Simulation summary

| Crystal | Space group | Theory | Formation enthalpy [eV per atom] |
|---|---|---|---|
| Ti6RuAs2 | P-62m | r2SCAN meta-GGA | -0.72 |
| MnPaS6Sr2 | P21/c, monoclinic | r2SCAN meta-GGA | -1.83 |